DFT results

crystal & space group & system & method & remark & result \\
\hline
Nb & Im-3m & Y on Nb's site at the coherent twin boundary on (112), after sliding sideways from the ideal structure & PBEsol on r²SCAN geometries & not checked against measurements; the reference site may not be converged & segregation energy (on the site nearest the fault plane, negative if bound) -0.218 eV \\
SiC & F-43m & Se on Si's site at the antiphase boundary on (110), after sliding sideways from the ideal structure, charge 0 & r²SCAN & not checked against measurements; the reference site may not be converged; the charge may not stay on the guest & segregation energy (on the site nearest the fault plane, negative if bound) -1.994 eV \\
Ni in place of one Si atom 0.6 Å below the Ni-terminated δ-Ni2Si(100) surface & - & axes b < a < c & rev-vdW-DF2 & this method missed its lab check on pure metals & segregation energy (from the like site 3.5 Å deep, negative if this site is favored) 0.28 eV \\
Mo (molybdenum) & #229 & Cr replacing Mo at the peak of the γ-surface path for a 1/2[1-11] displacement on (110) & r²SCAN & not checked against measurements; the guest's magnetic state differs between sites & segregation energy (on the site nearest the fault plane, negative if bound) -0.184 eV; change in the fault energy per 1% of sites (estimated for a dilute random solution) -10.3 mJ/m² \\
Cu (copper) & #225 & Cu monovacancy at the (111) extrinsic SF & RPBE on r²SCAN geometries & not checked against measurements & segregation energy (on the site nearest the fault plane, negative if bound) -0.007 eV \\
Ag (silver) & #225 & substitutional W on the Ag site at the (111) intrinsic stacking fault & r²SCAN & not checked against measurements & segregation energy (on the site nearest the fault plane, negative if bound) 0.041 eV; segregation energy (on the lowest site near the fault, negative if bound) 0.004 eV \\
Ru (ruthenium) & #194 & W substituting for Ru at the I2 intrinsic stacking fault on (0001) & RPBE on r²SCAN geometries & not checked against measurements & segregation energy (on the site nearest the fault plane, negative if bound) -0.072 eV \\
BN (boron nitride) & #216 & substitutional Se solute on the N site at a coherent (111) twin boundary, a rotation twin, charge +1 & r²SCAN & not checked against measurements & segregation energy (on the site nearest the fault plane, negative if bound, from the side of the polar fault on which the guest's energy is lower) -0.167 eV \\